Relaxed structures from a DFT study of SiHCl3 adsorbed on Ru/Si-terminated CsCl-type RuSi(110) precovered with 2.1 tmm per nm²

They can include metastable forms and reference structures, such as a clean host or a free molecule. Learned potentials proposed many of the starting structures, and made any amorphous part.

A slab (C8Cl3H13Ru32Si33), relaxed in rev-vdW-DF2 with the first 32 atoms held:
89
Lattice="10.1525 0 0 -3.3842 9.5719 0 0 0 25" pbc="T T F"
Ru 0.846 1.196 6
Si 3.384 1.196 6
Ru 5.922 1.196 6
Si 8.46 1.196 6
Si 0 3.59 6
Ru 2.538 3.59 6
Si 5.076 3.59 6
Ru 7.614 3.59 6
Ru -0.846 5.982 6
Si 1.692 5.982 6
Ru 4.23 5.982 6
Si 6.768 5.982 6
Si -1.692 8.375 6
Ru 0.846 8.375 6
Si 3.384 8.375 6
Ru 5.922 8.375 6
Si 0 0 8.072
Ru 2.538 0 8.072
Si 5.076 0 8.072
Ru 7.614 0 8.072
Ru -0.846 2.393 8.072
Si 1.692 2.393 8.072
Ru 4.23 2.393 8.072
Si 6.768 2.393 8.072
Si -1.692 4.786 8.072
Ru 0.846 4.786 8.072
Si 3.384 4.786 8.072
Ru 5.922 4.786 8.072
Ru -2.538 7.179 8.072
Si 0 7.179 8.072
Ru 2.538 7.179 8.072
Si 5.076 7.179 8.072
Ru 0.821 1.221 10.099
Ru 5.942 1.177 10.107
Ru 2.513 3.602 10.107
Ru 7.637 3.561 10.084
Ru -0.812 5.972 10.079
Ru 4.196 5.994 10.085
Ru 0.877 8.36 10.098
Ru 5.901 8.403 10.079
Si 3.383 1.195 10.178
Si 8.462 1.194 10.211
Si -0.017 3.599 10.23
Si 5.074 3.586 10.165
Si 1.689 5.983 10.212
Si 6.769 5.983 10.159
Si -1.689 8.379 10.158
Si 3.398 8.363 10.23
Ru 4.228 2.39 12.139
Ru 5.912 4.771 12.081
Ru -2.525 7.198 12.076
Ru -0.848 9.569 12.117
Si 5.032 0.015 12.199
Ru -0.837 2.391 12.215
Si 1.72 2.356 12.198
Si 6.779 2.391 12.216
Ru 0.836 4.771 12.214
Si 3.379 4.795 12.216
Si -0.001 7.175 12.236
Ru 2.533 7.187 12.215
Ru 4.22 9.558 12.214
Si 6.765 9.57 12.236
Si 8.378 4.845 12.535
Si 5.159 7.121 12.534
C -0.744 2.549 14.475
C -0.596 3.968 14.54
C 0.681 4.613 14.454
C 8.349 4.815 14.512
C 5.141 7.083 14.511
C 2.651 7.33 14.474
C 3.94 7.941 14.539
C 4.125 9.359 14.453
H 4.381 2.62 14.562
H 8.463 0.141 14.85
H 6.655 0.387 14.777
H 0.129 1.964 14.787
H 1.53 4.005 14.778
H 1.81 7.959 14.786
H 8.459 2.171 14.856
H 7.446 4.33 14.902
H 0.699 5.63 14.852
H -1.662 5.819 14.928
H 4.984 6.07 14.901
H 2.61 6.309 14.855
H 6.041 7.55 14.927
Si 4.267 2.473 16.05
Cl 3.079 0.862 16.481
Cl 6.127 2.209 16.883
Cl 3.455 4.173 16.873

A slab (C8Cl3H13Ru32Si33), relaxed in rev-vdW-DF2 with the first 32 atoms held:
89
Lattice="10.1525 0 0 -3.3842 9.5719 0 0 0 25" pbc="T T F"
Ru 0.846 1.196 6
Si 3.384 1.196 6
Ru 5.922 1.196 6
Si 8.46 1.196 6
Si 0 3.59 6
Ru 2.538 3.59 6
Si 5.076 3.59 6
Ru 7.614 3.59 6
Ru -0.846 5.982 6
Si 1.692 5.982 6
Ru 4.23 5.982 6
Si 6.768 5.982 6
Si -1.692 8.375 6
Ru 0.846 8.375 6
Si 3.384 8.375 6
Ru 5.922 8.375 6
Si 0 0 8.072
Ru 2.538 0 8.072
Si 5.076 0 8.072
Ru 7.614 0 8.072
Ru -0.846 2.393 8.072
Si 1.692 2.393 8.072
Ru 4.23 2.393 8.072
Si 6.768 2.393 8.072
Si -1.692 4.786 8.072
Ru 0.846 4.786 8.072
Si 3.384 4.786 8.072
Ru 5.922 4.786 8.072
Ru -2.538 7.179 8.072
Si 0 7.179 8.072
Ru 2.538 7.179 8.072
Si 5.076 7.179 8.072
Ru 0.879 1.186 10.079
Ru 5.888 1.208 10.085
Ru 2.569 3.574 10.099
Ru 7.593 3.617 10.079
Ru -0.871 6.006 10.099
Ru 4.25 5.963 10.107
Ru 5.945 8.347 10.085
Ru 0.821 8.387 10.106
Si 3.381 1.197 10.211
Si 8.46 1.197 10.159
Si 0.003 3.593 10.158
Si 5.09 3.576 10.23
Si 1.691 5.981 10.178
Si 6.769 5.98 10.212
Si -1.709 8.384 10.23
Si 3.381 8.372 10.165
Ru -0.833 2.412 12.076
Ru 0.844 4.783 12.117
Ru 2.536 7.176 12.139
Ru 4.22 9.557 12.081
Si 5.071 0.009 12.216
Si 1.691 2.389 12.236
Ru 4.225 2.4 12.215
Si 3.34 4.8 12.199
Ru 5.911 4.771 12.214
Si 8.457 4.784 12.237
Si 0.028 7.142 12.199
Ru -2.529 7.177 12.215
Si 5.086 7.177 12.216
Ru -0.856 9.557 12.214
Si 10.07 0.059 12.534
Si 6.851 2.335 12.534
C 10.04 0.028 14.511
C 6.832 2.296 14.512
C 4.343 2.541 14.475
C 5.631 3.153 14.54
C 5.815 4.571 14.454
C -2.435 7.335 14.475
C -2.288 8.754 14.539
C -1.013 9.4 14.453
H 2.693 7.406 14.563
H 3.501 3.169 14.787
H 4.959 5.17 14.778
H -1.562 6.751 14.787
H -0.162 8.794 14.777
H 2.388 0.845 14.85
H 0.028 1.032 14.928
H 6.676 1.283 14.901
H 4.303 1.52 14.856
H 7.732 2.763 14.928
H 6.768 4.926 14.852
H 6.768 6.956 14.856
H 5.753 9.115 14.901
Si 2.592 7.243 16.05
Cl 1.466 5.585 16.473
Cl 4.465 7.037 16.871
Cl 1.725 8.905 16.892

A slab (C8Cl3H13Ru32Si33), relaxed in rev-vdW-DF2 with the first 32 atoms held:
89
Lattice="10.1525 0 0 -3.3842 9.5719 0 0 0 25" pbc="T T F"
Ru 0.846 1.196 6
Si 3.384 1.196 6
Ru 5.922 1.196 6
Si 8.46 1.196 6
Si 0 3.59 6
Ru 2.538 3.59 6
Si 5.076 3.59 6
Ru 7.614 3.59 6
Ru -0.846 5.982 6
Si 1.692 5.982 6
Ru 4.23 5.982 6
Si 6.768 5.982 6
Si -1.692 8.375 6
Ru 0.846 8.375 6
Si 3.384 8.375 6
Ru 5.922 8.375 6
Si 0 0 8.072
Ru 2.538 0 8.072
Si 5.076 0 8.072
Ru 7.614 0 8.072
Ru -0.846 2.393 8.072
Si 1.692 2.393 8.072
Ru 4.23 2.393 8.072
Si 6.768 2.393 8.072
Si -1.692 4.786 8.072
Ru 0.846 4.786 8.072
Si 3.384 4.786 8.072
Ru 5.922 4.786 8.072
Ru -2.538 7.179 8.072
Si 0 7.179 8.072
Ru 2.538 7.179 8.072
Si 5.076 7.179 8.072
Ru 0.88 1.185 10.079
Ru 5.888 1.208 10.085
Ru 2.568 3.574 10.098
Ru 7.592 3.617 10.08
Ru -0.872 6.008 10.099
Ru 4.249 5.963 10.104
Ru 5.944 8.347 10.082
Ru 0.82 8.388 10.107
Si 3.382 1.196 10.213
Si 8.461 1.196 10.16
Si 0.003 3.594 10.158
Si 5.09 3.577 10.228
Si 1.691 5.982 10.177
Si 6.77 5.982 10.211
Si -1.709 8.386 10.232
Si 3.381 8.372 10.164
Ru -0.833 2.413 12.075
Ru 0.844 4.784 12.116
Ru 2.538 7.175 12.137
Ru 4.222 9.555 12.08
Si 5.072 0.005 12.224
Si 1.693 2.391 12.238
Ru 4.229 2.402 12.214
Si 3.34 4.799 12.195
Ru 5.91 4.778 12.211
Si 8.457 4.787 12.233
Si 0.031 7.146 12.201
Ru -2.53 7.18 12.216
Si 5.088 7.179 12.215
Ru -0.856 9.559 12.217
Si 10.071 0.064 12.537
Si 6.85 2.335 12.524
C 10.041 0.049 14.516
C 6.844 2.31 14.501
C 4.354 2.558 14.47
C 5.644 3.169 14.534
C 5.831 4.587 14.452
C -2.46 7.349 14.476
C -2.295 8.766 14.546
C -1.012 9.399 14.461
H 2.779 7.206 14.608
H 3.514 3.189 14.785
H 6.788 4.938 14.842
H 4.98 5.189 14.779
H -1.597 6.754 14.792
H -0.168 8.781 14.783
H 2.401 0.843 14.858
H 0.036 1.056 14.924
H 6.69 1.299 14.894
H 4.312 1.538 14.855
H 7.747 2.778 14.91
H 6.737 6.984 14.855
H 5.749 9.146 14.908
Si 2.453 7.141 16.068
Cl 0.87 5.874 16.357
Cl 1.962 9.017 16.752
Cl 4.067 6.473 17.146

A slab (C8Cl3H13Ru32Si33), relaxed in rev-vdW-DF2 with the first 32 atoms held:
89
Lattice="10.1525 0 0 -3.3842 9.5719 0 0 0 25" pbc="T T F"
Ru 0.846 1.196 6
Si 3.384 1.196 6
Ru 5.922 1.196 6
Si 8.46 1.196 6
Si 0 3.59 6
Ru 2.538 3.59 6
Si 5.076 3.59 6
Ru 7.614 3.59 6
Ru -0.846 5.982 6
Si 1.692 5.982 6
Ru 4.23 5.982 6
Si 6.768 5.982 6
Si -1.692 8.375 6
Ru 0.846 8.375 6
Si 3.384 8.375 6
Ru 5.922 8.375 6
Si 0 0 8.072
Ru 2.538 0 8.072
Si 5.076 0 8.072
Ru 7.614 0 8.072
Ru -0.846 2.393 8.072
Si 1.692 2.393 8.072
Ru 4.23 2.393 8.072
Si 6.768 2.393 8.072
Si -1.692 4.786 8.072
Ru 0.846 4.786 8.072
Si 3.384 4.786 8.072
Ru 5.922 4.786 8.072
Ru -2.538 7.179 8.072
Si 0 7.179 8.072
Ru 2.538 7.179 8.072
Si 5.076 7.179 8.072
Ru 0.881 1.187 10.079
Ru 5.888 1.207 10.081
Ru 2.57 3.574 10.1
Ru 7.593 3.619 10.081
Ru -0.871 6.007 10.1
Ru 4.255 5.958 10.1
Ru 5.943 8.345 10.079
Ru 0.814 8.391 10.1
Si 3.384 1.197 10.215
Si 8.461 1.196 10.166
Si 0.002 3.592 10.159
Si 5.094 3.577 10.235
Si 1.692 5.982 10.173
Si 6.768 5.982 10.215
Si -1.711 8.389 10.234
Si 3.383 8.373 10.159
Ru -0.833 2.41 12.083
Ru 0.843 4.783 12.114
Ru 2.54 7.182 12.114
Ru 4.219 9.553 12.083
Si 5.078 0.011 12.229
Si 1.69 2.382 12.231
Ru 4.231 2.405 12.22
Si 3.344 4.814 12.192
Ru 5.911 4.781 12.22
Si 8.451 4.78 12.23
Ru -2.527 7.184 12.219
Si 0.04 7.151 12.188
Si 5.086 7.184 12.231
Ru -0.849 9.56 12.219
Si 10.067 0.061 12.576
Si 6.854 2.332 12.567
C 10.101 0.036 14.548
C 6.827 2.351 14.54
C 4.34 2.572 14.476
C 5.79 4.621 14.476
C -2.4 7.337 14.476
C -0.95 9.387 14.476
C 5.621 3.204 14.556
C -2.229 8.754 14.561
H 3.486 3.187 14.783
H 4.927 5.222 14.784
H -1.537 6.731 14.774
H -0.091 8.775 14.773
H 2.46 0.833 14.868
H 6.675 1.344 14.947
H 4.316 1.554 14.865
H 7.725 2.828 14.948
H 6.743 4.983 14.865
H 6.801 6.974 14.868
H 0.102 1.041 14.958
H 5.82 9.129 14.958
Cl 0.743 4.622 15.8
Cl 2.704 7.327 15.79
Si 1.351 6.249 16.887
H 0.181 7.098 17.19
Cl 2.224 5.62 18.626

A slab (C8Cl3H13Ru32Si33), relaxed in rev-vdW-DF2 with the first 32 atoms held:
89
Lattice="10.1525 0 0 -3.3842 9.5719 0 0 0 25" pbc="T T F"
Ru 0.846 1.196 6
Si 3.384 1.196 6
Ru 5.922 1.196 6
Si 8.46 1.196 6
Si 0 3.59 6
Ru 2.538 3.59 6
Si 5.076 3.59 6
Ru 7.614 3.59 6
Ru -0.846 5.982 6
Si 1.692 5.982 6
Ru 4.23 5.982 6
Si 6.768 5.982 6
Si -1.692 8.375 6
Ru 0.846 8.375 6
Si 3.384 8.375 6
Ru 5.922 8.375 6
Si 0 0 8.072
Ru 2.538 0 8.072
Si 5.076 0 8.072
Ru 7.614 0 8.072
Ru -0.846 2.393 8.072
Si 1.692 2.393 8.072
Ru 4.23 2.393 8.072
Si 6.768 2.393 8.072
Si -1.692 4.786 8.072
Ru 0.846 4.786 8.072
Si 3.384 4.786 8.072
Ru 5.922 4.786 8.072
Ru -2.538 7.179 8.072
Si 0 7.179 8.072
Ru 2.538 7.179 8.072
Si 5.076 7.179 8.072
Ru 0.88 1.186 10.08
Ru 5.888 1.208 10.084
Ru 2.568 3.574 10.099
Ru 7.592 3.617 10.084
Ru -0.87 6.004 10.098
Ru 4.255 5.959 10.1
Ru 5.945 8.347 10.084
Ru 0.814 8.392 10.1
Si 3.381 1.195 10.213
Si 8.46 1.194 10.163
Si 0.002 3.591 10.162
Si 5.09 3.577 10.232
Si 1.689 5.979 10.171
Si 6.768 5.98 10.213
Si -1.709 8.385 10.231
Si 3.381 8.371 10.161
Ru -0.833 2.407 12.081
Ru 0.845 4.784 12.119
Ru 2.532 7.171 12.113
Ru 4.216 9.553 12.081
Si 5.069 -0.001 12.223
Si 1.69 2.388 12.233
Ru 4.227 2.401 12.215
Si 3.341 4.808 12.201
Ru 5.906 4.777 12.217
Si 8.456 4.782 12.232
Si 0.036 7.147 12.201
Ru -2.525 7.177 12.214
Si 5.08 7.176 12.223
Ru -0.854 9.558 12.218
Si 10.066 0.052 12.544
Si 6.848 2.335 12.533
C 10.059 0.017 14.518
C 6.83 2.325 14.506
C 4.343 2.549 14.471
C 5.624 3.178 14.54
C 5.794 4.597 14.467
C -2.406 7.333 14.468
C -2.261 8.752 14.544
C -0.988 9.403 14.47
H 3.493 3.165 14.785
H 4.933 5.194 14.787
H -1.533 6.747 14.776
H -0.129 8.802 14.79
H 2.404 0.852 14.857
H 0.034 1.02 14.943
H 6.678 1.314 14.903
H 4.318 1.527 14.852
H 7.73 2.796 14.92
H 6.748 4.956 14.858
H 6.799 6.955 14.854
H 5.777 9.092 14.904
Cl 2.793 7.715 15.726
Si 3.682 7.995 17.549
Cl 5.406 6.895 17.624
Cl 7.521 0.406 17.781
H 2.781 7.57 18.638

A slab (C8H12Ru32Si32), relaxed in rev-vdW-DF2 with the first 32 atoms held:
84
Lattice="10.1525 0 0 -3.3842 9.5719 0 0 0 25" pbc="T T F"
Ru 0.846 1.196 6
Si 3.384 1.196 6
Ru 5.922 1.196 6
Si 8.46 1.196 6
Si 0 3.59 6
Ru 2.538 3.59 6
Si 5.076 3.59 6
Ru 7.614 3.59 6
Ru -0.846 5.982 6
Si 1.692 5.982 6
Ru 4.23 5.982 6
Si 6.768 5.982 6
Si -1.692 8.375 6
Ru 0.846 8.375 6
Si 3.384 8.375 6
Ru 5.922 8.375 6
Si 0 0 8.072
Ru 2.538 0 8.072
Si 5.076 0 8.072
Ru 7.614 0 8.072
Ru -0.846 2.393 8.072
Si 1.692 2.393 8.072
Ru 4.23 2.393 8.072
Si 6.768 2.393 8.072
Si -1.692 4.786 8.072
Ru 0.846 4.786 8.072
Si 3.384 4.786 8.072
Ru 5.922 4.786 8.072
Ru -2.538 7.179 8.072
Si 0 7.179 8.072
Ru 2.538 7.179 8.072
Si 5.076 7.179 8.072
Ru 0.821 1.22 10.099
Ru 5.948 1.173 10.099
Ru 2.509 3.605 10.099
Ru 7.636 3.561 10.081
Ru -0.812 5.972 10.082
Ru 4.196 5.994 10.082
Ru 0.876 8.36 10.099
Ru 5.901 8.404 10.082
Si 3.385 1.197 10.174
Si 8.461 1.197 10.213
Si -0.015 3.601 10.231
Si 5.074 3.586 10.162
Si 1.692 5.983 10.213
Si 6.769 5.983 10.165
Si -1.689 8.379 10.161
Si 3.4 8.365 10.231
Ru 2.538 0.001 12.117
Ru 4.23 2.393 12.117
Ru 5.909 4.766 12.08
Ru -2.525 7.199 12.081
Si 5.036 0.029 12.199
Si 10.15 0.002 12.23
Ru -0.835 2.4 12.215
Si 1.733 2.365 12.199
Si 6.772 2.392 12.231
Ru 0.846 4.774 12.215
Si 3.383 4.79 12.231
Si 0.002 7.176 12.23
Ru 2.539 7.193 12.215
Ru 4.221 9.567 12.215
Si 8.378 4.846 12.541
Si 5.158 7.119 12.541
C -0.726 2.566 14.467
C -0.554 3.985 14.541
C 0.73 4.611 14.467
C 8.395 4.84 14.515
C 5.143 7.127 14.515
C 2.657 7.36 14.467
C 3.941 7.985 14.541
C 4.115 9.403 14.468
H 6.64 0.433 14.781
H 0.135 1.966 14.781
H 1.579 3.994 14.778
H 1.809 7.98 14.778
H 8.455 0.189 14.852
H 8.472 2.208 14.855
H 7.494 4.365 14.923
H 0.758 5.631 14.854
H -1.605 5.848 14.918
H 4.988 6.12 14.919
H 2.629 6.342 14.857
H 6.046 7.599 14.921
